{"compound": "Ru3Zr on amorphous Al2O3", "method": "r²SCAN with HSE06 band edges", "remark": "a learned potential made the glass; doubtful", "hole injection barrier [eV]": 4.18}
{"compound": "Zr contact to Si(001)", "method": "r²SCAN with HSE06 band edges", "hole injection barrier [eV]": 1.14, "experiment": "Zr on Si: Schottky barrier for holes 0.55 eV ((111) face, p-type, polycrystalline contact, photoresponse)"}
{"compound": "Ti3Y in contact with ZrO2", "method": "r²SCAN with HSE06 band edges", "remark": "a learned potential made the glass; doubtful", "hole injection barrier [eV]": 4.32}
{"compound": "TaTc in contact with HfO2", "method": "r²SCAN with HSE06 band edges", "remark": "a learned potential made the glass; doubtful", "hole injection barrier [eV]": 3.99}
{"compound": "TiS2–ML Bi2Se3 interface", "method": "r²SCAN+rVV10 with HSE06 band edges", "remark": "this method failed a lab check: a barrier's change between two contacts, against spectra", "hole injection barrier [eV]": 0.547}
{"compound": "Mn3Zn on amorphous HfO2", "method": "r²SCAN with HSE06 band edges", "remark": "a learned potential made the glass; doubtful", "hole injection barrier [eV]": 3.98}
{"compound": "V3Cr in contact with ZrO2", "method": "r²SCAN with HSE06 band edges", "remark": "a learned potential made the glass; doubtful", "hole injection barrier [eV]": 4.00}
{"compound": "P6/mmm YSi2(10-10) on I4/mmm Bi2O2Te(112), fit 3", "method": "r²SCAN+rVV10 with HSE06 band edges", "remark": "this method failed a lab check: a barrier's change between two metals on one substrate", "hole injection barrier [eV]": 0.672}